Calculated properties

transition-state theory on HSE06-D3(BJ)//r²SCAN+rVV10 with a CCSD(T) cluster correction gives the reaction Si(SiH3)4(g) + H* → Si(SiH3)3* + SiH4(g) (exchange with a surface group; the two bonds swap partners) at a surface Si atom on H-covered Si(111) (1.15 nm² cell) (remark: not checked against measurements) a log10 of the rate constant of crossing the barrier in s⁻¹ (from the adsorbed state, 400 °C) of -7.4, a log10 of the rate constant of crossing the barrier in s⁻¹ (from the adsorbed state, 600 °C) of -2.8, a log10 of the rate constant of crossing the barrier in s⁻¹ (from the adsorbed state, 800 °C) of 0.1 and a log10 of the rate constant of crossing the barrier in s⁻¹ (from the adsorbed state, 1000 °C) of 2.1. ωB97M-V/C-PCM//B3LYP-D4 predicts that the H3PO4-facilitated splitting of the Si–N linkage of Si(NH2)3-NHSi(OH)3 (a molecular model of silicon nitride) by water in aqueous media (extra explicit waters: 3, etchant: 1 M, mechanism: associative, path: alternative to the lowest found) (remark: this method missed its lab check; ωB97M-V's Si-N barriers are far below those from measured etch rates) has a Gibbs energy barrier at 25 °C (largest rise from the reactants or any minimum reached first) of 78.3 kJ/mol.